Formula & System & Functional & Remark & Infrared intensity (per cell, field normal to the surface) [km/mol] \\
\hline
α-cristobalite SiO2(101) with 4.9 single silanols per nm² & band of the Si-O stretch of O bonded to B and Si (mixed with the B-O stretch of O bonded to B and Si; the lower in wavenumber of 2 such; one mode per cell) at the reacting site after the step B-O-H* + Hf(NMe2)4 → B-O-Hf(NMe2)3* + HNMe2 (earlier: BCl3 binds at O-H and loses Cl as HCl, then H2O replaces the grafted group's Cl with OH, releasing HCl (twice)), 1.6 nm² cell & rev-vdW-DF2 & not checked against measurements; the product may have lower forms & 5.9 \\